First-principles data

r2SCAN run on La on Si's site near the interface of amorphous La2O3 on amorphous SiO2, 2.7 Å into the amorphous SiO2 from interface 1, at a site bonded to 4 O (remark: one site in one model; shallow levels aren't counted; includes a wider rearrangement of the stack) finished: only stable charge state within the gap of amorphous La2O3 = -1 e